{"compound": "ZrTiN2", "space_group": "C2/m", "method": "r2SCAN", "shortest interatomic distance d_min [angstrom]": 2.128}
{"compound": "Pd₂AsSe", "space_group": "No. 14", "method": "r2SCAN", "shortest interatomic distance d_min [angstrom]": 2.492}
{"compound": "M-type terbium tantalate", "method": "PBEsol", "shortest interatomic distance d_min [angstrom]": 1.864}
{"compound": "Pd₂Te₂SeS", "space_group": "No. 4", "method": "PBEsol", "shortest interatomic distance d_min [angstrom]": 2.307}
{"compound": "MgZr₂", "space_group": "No. 12", "method": "r2SCAN", "shortest interatomic distance d_min [angstrom]": 3.079}
{"compound": "BaCuBiTe₃", "space_group": "No. 11", "method": "HSE06", "shortest interatomic distance d_min [angstrom]": 2.643}
{"compound": "Pd₂Zn₃Al₂", "space_group": "No. 12", "method": "r2SCAN", "shortest interatomic distance d_min [angstrom]": 2.615}
{"compound": "Mg₃WO₆", "space_group": "No. 14", "method": "HSE06", "shortest interatomic distance d_min [angstrom]": 1.891}